anatase TiO2 (I41/amd), +1% uniaxial strain along [001] by HSE06 -> calculated band gap 3.67 eV [experimental value: unstrained TiO2 (anatase, I41/amd): band gap 3.2 eV]
LaOBiS₂, sheet, ε_biax = -0.8% in plane by HSE06@PBE -> calculated smallest direct gap 1.294 eV
Bi₂GaInS₆ (P6̄m2) by PBE (remark: doubtful: the gap is so narrow that the bands may be inverted) -> electron effective mass 0.27 m_e
Hf₃GeO₈ (P4̄3m) by PBEsol (remark: without LO-TO splitting) -> highest zone-center phonon 732 cm-1
La₂RuAlO₆ (P4/mmm), at 3 GPa by PBE -> density of states within about 0.2 eV of the Fermi level 0.296 states/eV per atom, spin polarisation near the Fermi level -21.42 %, largest spin moment on one atom 0.478 μB
PbTiO₃, sheet by PBEsol+U (remark: doubtful) -> electron affinity 1.81 eV
MnPtSe₂ (P3̄m1) by PBE -> magnetic moment 0.00 μB/atom
Nb2Ti3W3N8 (P3m1), +1% biaxial strain in the (0001) plane by r2SCAN -> volume 10.4 Å³/atom